Computed values

With CAM-B3LYP, we obtain for sodium oxide (P6₃mc) (remark: doubtful: it includes the strain energy of another functional's geometry) a ΔE relative to R3̄m of -2024 meV atom⁻¹.